First-principles data

Q: What does r2SCAN+rVV10 give for Pd_4/β-Si3N4(0001) (bare surface) (lowest heaped or upright form) (remark: the surface is metastable, as it has a lower form)?
A: The minimum intra-cluster Pd-Pd bond length is 2.53 Å, the shortest interatomic distance to N in the surface is 2.04 Å, the total Bader charge of the cluster is -0.06 e, the sum of the Hirshfeld spin moments of the cluster atoms is 1.5 μ_B and the cluster adhesion energy referenced to the unrelaxed gas-phase cluster in its supported shape (positive means bound) is 6.85 eV.